Simulation summary

Compound & Space group & System & Functional & Remark & Result \\
\hline
Ti$_2$Pt$_3$Zn & C2/m, No. 12 & (100) slab, 12.3 Å film & HSE12 & - & calculated band gap 0.0 eV \\
Mg2Pt9Ag & P4/mmm & Sn substituting for Mg, 1 in 8 & HSE & - & density of states within about 0.4 eV of the Fermi level 0.620 states/eV per atom \\
Ta$_4$SeS$_{11}$ & Pm, No. 6 & - & r2SCAN+D3(BJ) & - & volume 19 Å³/atom \\
Y2CI2 & P-3m1 & sheet, 1 layer & optB88-vdW & - & electron affinity 4.8 eV \\
ScCuSe2 & P3m1 & - & r²SCAN & - & volume 21 Å³/atom \\
Hg$_2$ZnSeTe$_2$ & P3m1, No. 156 & neutral Se on the Hg site (next to 4 Te), 24-atom cell & r²SCAN & - & mean outward shift of the defect site's first shell of neighbours 0.022 Å; largest shift of a host atom 0.772 Å \\
Pt$_3$Au & P4/mmm, No. 123 & In replacing Au, 25% In & WC & doubtful & density of states within about 0.4 eV of the Fermi level 1.119 states/eV per atom \\
α-ditantalum carbide & - & Rh replacing Ta, 1 in 18 & optPBE-vdW & - & substitution energy 1.7 eV \\
ZrMoN2 & R-3 & Nb substituting for Zr (site 2 of 2), 1 in 12 & optB88-vdW & doubtful: it includes the strain energy of another functional's geometry & substitution energy 0.9 eV \\
RhPdNi$_2$Ge$_2$ & P4mm, No. 99 & neutral Pd on the Ge site (next to 4 Ni, 4 Pd and 1 Rh), 24-atom cell & HSE & - & density of states within about 0.4 eV of the Fermi level 0.465 states/eV per atom \\
Hf$_4$ZrC$_2$N$_3$ & I4mm, No. 107 & (110) slab, 9.1 Å film & HSE & - & calculated band gap 0.0 eV \\
Y4SnSbSeS & P2/m & - & GGA-PBEsol & - & bulk modulus 72 GPa \\
CaAg$_4$P$_2$ & Cmmm, No. 65 & Si replacing P, 12.5% Si & MS-PBEl & - & density of states within about 0.4 eV of the Fermi level 0.240 states/eV per atom \\
NaZnSO$_4$F & C2/c, No. 15 & neutral O vacancy (site 2 of 2), 32-atom cell, from the pure elements & GGA-PBEsol & - & formation energy 2.8 eV \\
NbVI6 & P-31m & - & HSE06+D3(BJ) & - & calculated widest gap near the Fermi level 0.862 eV; calculated gap between filled and empty levels 0.862 eV; largest spin moment on one atom 2.660 μB \\
MgCo$_2$O$_3$ & Immm, No. 71 & - & GGA-PBEsol & not the ground state; doubtful & spin polarisation near the Fermi level -75.40 % \\
RbH2OF & Pnma & (010) surface, 6.2 Å film & BLYP & - & calculated smallest direct gap 4.904 eV \\
Zn$_3$Mo$_2$O$_9$ & P2$_1$/m, No. 11 & As replacing Mo (site 2 of 2), 1 in 4 & HSE & - & calculated widest gap near the Fermi level 3.705 eV; calculated gap between filled and empty levels 0.480 eV; net spin moment of the cell 1 μB; largest spin moment on one atom 0.236 μB \\
TiSn4S5Se5 & Cm & - & PET-OMAD-S+D3(BJ) (machine-learned potential) & doubtful: it relaxed to a cell whose proportions differ from the given one's by over 8% & bulk modulus 45 GPa \\
Al$_2$S$_2$Se & C2/m, No. 12 & freestanding sheet, 2 layers & rVV10 & - & calculated band gap 2.1 eV \\
LaRhP & I4$_1$md, No. 109 & - & r²SCAN & - & volume 21 Å³/atom \\
Sc$_2$IrCo & Fm$\bar{3}$m, No. 225 & - & r²SCAN & - & volume 16 Å³/atom \\
Hf$_2$NbPd$_9$ & P4/mmm, No. 123 & neutral Hf vacancy, 24-atom cell & r²SCAN & - & density of states within about 0.4 eV of the Fermi level 0.249 states/eV per atom \\
CsYMnBr$_6$ & P312, No. 149 & (11$\bar{2}$0) slab, 14.0 Å film & HSE & - & electron affinity 2.7 eV \\
SrYGa$_4$ & I$\bar{4}$m2, No. 119 & La replacing Sr, 1 in 5 & HISS & - & density of states within about 0.4 eV of the Fermi level 0.419 states/eV per atom \\
cubic perovskite strontium metasilicate & - & Nb replacing Si, 1 in 8 & GGA-PBEsol & - & net spin moment of the cell 1 μB; largest spin moment on one atom 0.502 μB \\
Pt5Sn & Cmmm & - & PET-OMAD-S (machine-learned potential) & - & volume 16 Å³/atom \\
CsCl-type cobalt monosilicide & - & - & HISS & - & density of states within about 0.4 eV of the Fermi level 0.094 states/eV per atom; spin polarisation near the Fermi level 46.77 %; largest spin moment on one atom 1.105 μB \\
BaLaVO4 & Cmcm & - & HSE & - & largest spin moment on one atom 1.585 μB \\
IrPTe & Pmn2$_1$, No. 31 & (010) slab, 19.6 Å film & r²SCAN & - & surface energy 1.3 J/m2 \\
rock-salt yttrium(III) nitride & - & Se replacing N, 1 in 27 & GGA-PBEsol & - & substitution energy 1.2 eV \\
LiSrBi & Pnma, No. 62 & - & HSE & - & calculated widest gap near the Fermi level 1.075 eV; calculated gap between filled and empty levels 1.075 eV \\